Computed values

Formula  Space group  System  Functional  Remark  Effective mass of electrons [m0]
NiK₄Sb₂S₈  #2  -  r²SCAN  -  1.50
Bi₃SbSe₂Te₄  #6  -  r²SCAN+rVV10  -  0.10
ZnBaOSe  #186  -  SCAN+rVV10  -  0.22
Ag3SO4F  P-43m  -  HISS  -  0.48
SnNi₂O₄  #227  -  mBEEF  not the ground state  0.33
Cs₆OTe₂  #164  -  r²SCAN  -  0.38
ordered MgTe₀.₇₅S₀.₂₅  #8  -  GGA-PBEsol  -  0.23
Ba3MgC4N8  R-3m  -  r²SCAN  -  0.59
GaInZnSe₄  #82  -  GGA-PBEsol  -  0.11
ordered In₀.₅Ga₀.₂₅Al₀.₂₅N  #82  -  AM05  -  0.13
ordered Hg₀.₂₅Zn₀.₇₅Se₀.₇₅Te₀.₂₅  #25  -  r²SCAN  -  0.08
Cd₂AuAgCs₂Se₄  #12  -  r²SCAN  -  0.31
CdBaPH  #186  -  TASK  -  0.38
Zn₂BaP₂  #164  lattice fixed to that of SrZn₂P₂  GLLB-SC  doubtful  0.34
stannite CdCu₂GeS₄  -  -  GGA-PBEsol  -  0.08
Ga2AlP2As  I-4m2  -  r²SCAN-L  -  0.16
ordered Zn₀.₅Cd₀.₅HOCl  #156  -  r²SCAN  -  0.34
NBrCl  #2  -  DFT-LDA  doubtful  1.84
AgMgCsS₂  #67  -  TASK  doubtful  0.52
Pt₂Ti₂GeC  #160  -  GGA-PBEsol  -  0.47
LaKO₂  #194  -  DFT-LDA  doubtful  0.51
InKS₂  #156  -  GGA-PBEsol  -  0.22
SrGeAs₂O₈  #12  -  r²SCAN+D3(BJ)  -  0.45
InKRb₂Br₄  #10  -  rMS-RPBEl  doubtful  0.72